First-principles data

At the PBE level, rhombohedral ZrSi4C5 (R3m, #160) shows a ρ_calc of 3.89 g cm⁻³, an E_hull (compound itself excluded from the hull) of 222 meV/atom and an energy of cohesion of 6.49 eV/atom.
At the r2SCAN+U level, rhombohedral FeF3 (R3, #146) shows a ρ_calc of 3.82 g cm⁻³ and an E_hull (compound itself excluded from the hull) of 32 meV/atom. In experiments on FeF3 (hexagonal), the density is 3.52 g/cm³.
At the r2SCAN level, cubic GaCr4Se8 (F-43m, #216) shows a ρ_calc of 5.35 g cm⁻³, an E_hull (compound itself excluded from the hull) of 4 meV/atom, an energy of cohesion of 3.63 eV/atom and a total DOS at the Fermi energy of 0.64 per eV per atom.
At the PBE level, trigonal LiSbF6 (P-31c, #163) shows a ρ_calc of 3.57 g cm⁻³, an E_hull (compound itself excluded from the hull) of 13 meV/atom and an energy of cohesion of 3.90 eV/atom.